Calculated properties

* VNi9Zn2 [P4/mmm]: r²SCAN μ_0M_s 0.22 T, spin polarization at the Fermi level -69 %
* Cu7Zn5 [Cm]: r²SCAN Cu 3d PDOS per atom integrated over occupied states 9.8, occupied Cu 3d band center relative to the Fermi level -3.26 eV, Zn 3d PDOS per atom integrated over occupied states 10, occupied Zn 3d band center relative to the Fermi level -7.86 eV
* MnU<sub>2</sub>N<sub>3</sub> [Immm]: r²SCAN average interband contribution to Im(ε) in the 800–2500 nm range 21
* Y6IrI10 [P-1], 193Ir Mössbauer spectrum: r2SCAN+rVV10 Ir IS vs. Ir metal 3.36 mm/s
* EuBeH<sub>4</sub> [Pnma]: r2SCAN shifted to the HSE06 gap refractive index extrapolated to infinite wavelength 2.37, ε<sub>∞</sub> 5.60, RI at 589 nm 3.17, long-wavelength birefringence 0.081, refractive-index anisotropy at 589 nm 0.221, direct optical absorption onset E<sub>onset</sub> at 1 μm⁻¹ 1.88 eV
* Pr4O4Se3 [Amm2]: r²SCAN G-modulus 34.0 GPa, Young's modulus E 89.9 GPa, Poisson coefficient 0.32, calculated density 6.32 g/cm³, K 84.6 GPa, universal anisotropy factor A<sub>U</sub> 2.9; vs expt.: Pr4O4Se3 (phase not stated): density = 6.48 g/cm³ (X-ray density)
* LiMg<sub>2</sub>ReN<sub>4</sub> [Pmn2<sub>1</sub>]: r²SCAN effective mass of electrons along the crystallographic a axis 1.4 m_e, c-axis electron effective mass 1.9 m_e, electron effective mass along [010] 5.0 m_e
* RbKMnCl<sub>4</sub> [P2<sub>1</sub>/m]: r2SCAN+U+rVV10 V<sub>zz</sub> at the Rb nucleus -1.68 ×10²¹ V/m², asymmetry parameter η of the Rb EFG tensor 0.38, Rb NQCC (absolute value) 5.42 MHz, highest pure quadrupole resonance frequency of rubidium 2.78 MHz, V<sub>zz</sub> at the K nucleus -1.09 ×10²¹ V/m², asymmetry parameter η of the K EFG tensor 0.66
* C<sub>4</sub>H<sub>6</sub>N<sub>2</sub>O<sub>3</sub> [P2<sub>1</sub>2<sub>1</sub>2<sub>1</sub>]: r2SCAN+rVV10 average atomic basin volume of carbon from Bader analysis 7.5 Å3, average atomic basin volume of hydrogen from Bader analysis 5.1 Å3, average atomic basin volume of oxygen from Bader analysis 16.4 Å3, average atomic basin volume of nitrogen from Bader analysis 10.6 Å3
* Na<sub>4</sub>Sn<sub>4</sub>(C<sub>2</sub>O<sub>4</sub>)<sub>3</sub>F<sub>6</sub> [P-1]: r²SCAN C44 8.6 GPa, C55 12.6 GPa, C66 21.3 GPa, C14 12.1 GPa, C15 12.1 GPa, C16 3.9 GPa
* LaCuAl3 [I4mm]: r²SCAN density of electronic states at ε<sub>F</sub> 0.27 per eV per atom
* rock-salt GaN [Fm-3m]: r²SCAN C11 369 GPa, C12 182 GPa, C44 235 GPa
* Zr<sub>3</sub>TiSn<sub>2</sub> [Ibam]: r²SCAN magnitude of the Ti spin magnetic moment with spin-orbit coupling 1.01 μB
* TiTa2Nb [P4/mmm]: r²SCAN bandwidth of hyperbolic dispersion 0.00 eV, average interband contribution to Im(ε) in the 800–2500 nm range 44
* Sr<sub>3</sub>Fe<sub>3</sub>N<sub>5</sub> [P-1]: r²SCAN nearest-neighbour bond length d(Fe–N) 1.87 Å, nearest-neighbour bond length d(Sr–N) 2.49 Å
* Cu2PdGe [I-4m2]: r²SCAN mean atomic volume 13.2 Å³/atom